Calculated properties

| Compound | Symmetry | System | Theory | Remark | Result |
|---|---|---|---|---|---|
| cristobalite-type BAsO4 | I-4 | - | r²SCAN+rVV10, averaged at 300 K | - | mean hole mass 3.04 mₑ |
| PrMnO4 | P21/c | - | hybrid DFT (HSE06) | 4f levels left out | calculated least direct gap 2.99 eV; calculated band gap with spin-orbit coupling 2.99 eV |
| K₂ZrO₃ | Pnma, no. 62 | - | r²SCAN+rVV10 | - | bulk modulus 53 GPa |
| Mg₁₇GaAl₁₁H | P1, no. 1 | no spin | DFT (r2SCAN) | - | formation energy -0.01 eV/atom |
| W₅Se₂ | I4/mmm, no. 139 | - | r²SCAN+rVV10 | - | density 14.72 g/cm³; energy above competing phases 319 meV/atom; cohesive energy 6.71 eV/atom; states at Fermi level 0.41 per eV per atom |
| chalcopyrite ZnGeP₂ | - | Sn at the P position | r²SCAN, against HSE06's band edges | - | defect's acceptor level, above the valence-band top 0.93 eV; defect's deepest level, from the nearer band edge 0.93 eV; peak of the defect's emission 0.78 eV; defect's classical barrier to capture 0.85 eV |
| Ca₇ScF₁₆ | Fm3̄m, no. 225 | - | PBE0 | - | density 3.24 g/cm³; energy above competing phases 35 meV/atom |
| CaFe2O4-type NaRh₂O₄ | - | - | DFT (r2SCAN) | - | shear modulus 78 GPa; Young's modulus 204 GPa |